Q: What does HSEsol give for Na2ZrTeO6 [R-3]?
A: The computed minimum direct energy gap is 4.447 eV.